First-principles data

a 3-atom Pt cluster on bare α-Al2O3(0001), unreacted with the surface
functional: PBEsol
remark: the same calculation in r2SCAN+rVV10 missed its lab check; the flat form isn't level
energy of the heaped or upright form less the flat-lying form: 0.29 eV